Calculated properties

| compound | space group | case | method | result |
|---|---|---|---|---|
| B3N2As | I-4m2 | +1.5% uniaxial strain along [110] | SCAN | energy relative to the unstrained structure 2.567 meV atom⁻¹; stress along the uniaxial loading direction (positive for tension) 7.028 GPa |
| Cd2HfO4 | C2/m | +2.25% biaxial strain in the (001) plane | DFT-r2SCAN | energy relative to the unstrained structure 5.688 meV atom⁻¹; mean biaxial stress (tension positive) 2.841 GPa |
| Al4PAs2Sb | I-42m | +3% uniaxial strain along [100], other dimensions held | PET-OMat-S (machine-learned potential) | energy relative to the unstrained structure 6.712 meV atom⁻¹; stress along the uniaxial loading direction (positive for tension) 2.930 GPa |
| TiBiS2 | P-6m2 | +5.4% shear strain between [11-20] and [0001] | PET-OMat-S (machine-learned potential) | energy relative to the unstrained structure 2.652 meV atom⁻¹; τ 0.714 GPa |
| BaGeAs2O8 | C2/m | -3% biaxial strain in the (001) plane | r2SCAN+D3(BJ)-ATM | energy relative to the unstrained structure 16.25 meV atom⁻¹; mean biaxial stress (tension positive) -6.499 GPa |
| cubic calcium metasilicate perovskite | - | +2% uniaxial strain along [001] | DFT-r2SCAN | energy relative to the unstrained structure 3.063 meV atom⁻¹; stress along the uniaxial loading direction (positive for tension) 5.269 GPa |
| wurtzite indium(III) phosphide | - | -2.4% biaxial strain in the (11-20) plane | WC | energy relative to the unstrained structure 11.50 meV atom⁻¹; mean biaxial stress (tension positive) -2.996 GPa |
| B2PSb | P-4m2 | +3.38% shear strain between [110] and [001] | r2SCAN+D4 | energy relative to the unstrained structure 7.109 meV atom⁻¹; τ 4.651 GPa |